* B2 FeCo: r²SCAN G 119 GPa, modulus of elasticity in tension 297 GPa
* NaLiTe [#129]: r2SCAN+rVV10 G 16.5 GPa, modulus of elasticity in tension 40.8 GPa
* Cs2AuF [#63]: r2SCAN+rVV10 G 4.4 GPa, modulus of elasticity in tension 12.3 GPa
* TaVO5 [#85]: r²SCAN G 56.4 GPa, modulus of elasticity in tension 125 GPa
* SrLa4Ti4O15 [#150]: GGA-PBEsol G 70 GPa, modulus of elasticity in tension 184 GPa
* ZrPdSn [F-43m]: r²SCAN G 61.8 GPa, modulus of elasticity in tension 160 GPa
* GeF3 [R-3]: r²SCAN G 16 GPa, modulus of elasticity in tension 39 GPa
* BaLa4Ti4O15 [#165]: r²SCAN G 83 GPa, modulus of elasticity in tension 214 GPa
* K2NiSe2 [#71]: r2SCAN+rVV10 G 17.8 GPa, modulus of elasticity in tension 45.9 GPa
* NbNiSi [Pnma]: r²SCAN G 104 GPa, modulus of elasticity in tension 270 GPa
* LiAgI2 [#33]: r2SCAN+rVV10 G 4.7 GPa, modulus of elasticity in tension 13.2 GPa
* NaLiBeI4 [#82]: r2SCAN+rVV10 G 2.2 GPa, modulus of elasticity in tension 6.3 GPa
* Nb3Re [Immm]: r²SCAN G 85.4 GPa, modulus of elasticity in tension 227 GPa
* Na2CuNbS4 [#111]: r²SCAN G 6 GPa, modulus of elasticity in tension 15 GPa
* NaOH·H2O [#9]: r²SCAN G 9.1 GPa, modulus of elasticity in tension 24.3 GPa
* ilmenite-type ZnSiO3 [R-3]: r²SCAN G 77 GPa, modulus of elasticity in tension 206 GPa